PET-OMat-S (machine-learned potential) run on Ge4SnC3 (P3m1, no. 156) finished: elastic stiffness constant C44 = 49.01 GPa
MACE-MPA-0 (machine-learned potential) run on Cu2MgSi2O6 (R-3, no. 148) finished: elastic stiffness constant C44 = 1.83 GPa, Poisson's ratio from the Hill-averaged bulk and shear moduli = 0.348
PET-MAD-S 1.6 (machine-learned potential) run on BaZn2CTe (P3m1, no. 156) finished: elastic stiffness constant C44 = 33.82 GPa, Poisson's ratio from the Hill-averaged bulk and shear moduli = 0.289, longitudinal sound speed in the polycrystalline material = 3.905 km/s, vt (polycrystal) = 2.127 km/s, Debye temperature from elastic constants = 251.4 K
r2SCAN run on fcc titanium finished: elastic stiffness constant C44 = 66.85 GPa
PET-OMAD-S (machine-learned potential) run on Hg5SSe2Te2 (R3m, no. 160) finished: elastic stiffness constant C44 = 10.75 GPa, Poisson's ratio from the Hill-averaged bulk and shear moduli = 0.375, longitudinal sound speed in the polycrystalline material = 2.791 km/s, vt (polycrystal) = 1.247 km/s, Debye temperature from elastic constants = 134.3 K
PET-OMAD-S (machine-learned potential) run on TiMoN2 (P63/mmc, no. 194) finished: elastic stiffness constant C44 = 199.2 GPa
MACE-MPA-0 (machine-learned potential) run on Sr2NbZrO6 (P4/mmm, no. 123) finished: elastic stiffness constant C44 = 58.61 GPa
MACE-MPA-0 (machine-learned potential) run on Cu2ScGaO4 (P-3m1, no. 164) finished: elastic stiffness constant C44 = 25.56 GPa, Poisson's ratio from the Hill-averaged bulk and shear moduli = 0.344, longitudinal sound speed in the polycrystalline material = 6.120 km/s, vt (polycrystal) = 2.984 km/s, Debye temperature from elastic constants = 431.0 K
EAM (force field) run on PtCoPd (P3m1, no. 156) finished: elastic stiffness constant C44 = 61.69 GPa, Poisson's ratio from the Hill-averaged bulk and shear moduli = 0.366, longitudinal sound speed in the polycrystalline material = 4.768 km/s, vt (polycrystal) = 2.190 km/s, Debye temperature from elastic constants = 307.5 K
PET-OMAD-S (machine-learned potential) run on BaTaS3 (P63/mmc, no. 194) finished: elastic stiffness constant C44 = 4.68 GPa, Poisson's ratio from the Hill-averaged bulk and shear moduli = 0.364
PBEsol run on NiS (P42/mmc) finished: elastic stiffness constant C44 = 9.67 GPa, Poisson's ratio from the Hill-averaged bulk and shear moduli = 0.413, longitudinal sound speed in the polycrystalline material = 5.529 km/s, vt (polycrystal) = 2.124 km/s, Debye temperature from elastic constants = 289.1 K [lab value: NiS (phase not stated): Debye temperature 287 K (calorimetric, from heat capacity near 40 K, apparently counted per formula unit rather than per atom)]
CHGNet 0.3.0 (machine-learned potential) run on SrCaVO4 (I4mm) finished: elastic stiffness constant C44 = 40.41 GPa, Poisson's ratio from the Hill-averaged bulk and shear moduli = 0.346, longitudinal sound speed in the polycrystalline material = 5.971 km/s, vt (polycrystal) = 2.898 km/s, Debye temperature from elastic constants = 411.3 K
PET-MAD-S 1.6 (machine-learned potential) run on BAlAsSb (P3m1, no. 156) finished: elastic stiffness constant C44 = 39.74 GPa, Poisson's ratio from the Hill-averaged bulk and shear moduli = 0.277, Vickers hardness (empirical model) = 5.341 GPa, longitudinal sound speed in the polycrystalline material = 4.950 km/s, vt (polycrystal) = 2.748 km/s, Debye temperature from elastic constants = 331.4 K
MACE-MPA-0 (machine-learned potential) run on Fe3Co2Pt (P-3m1, no. 164) finished: elastic stiffness constant C44 = 57.60 GPa
PET-OMat-S (machine-learned potential) run on HfMo2N3 (P-3m1, no. 164) finished: elastic stiffness constant C44 = 158.1 GPa, Poisson's ratio from the Hill-averaged bulk and shear moduli = 0.349, longitudinal sound speed in the polycrystalline material = 6.277 km/s, vt (polycrystal) = 3.023 km/s, Debye temperature from elastic constants = 459.7 K
GFN1-xTB (tight binding) run on Ga3P2As (P3m1) finished: elastic stiffness constant C44 = 31.20 GPa, Poisson's ratio from the Hill-averaged bulk and shear moduli = 0.275, Vickers hardness (empirical model) = 5.215 GPa, longitudinal sound speed in the polycrystalline material = 5.166 km/s, vt (polycrystal) = 2.879 km/s, Debye temperature from elastic constants = 335.7 K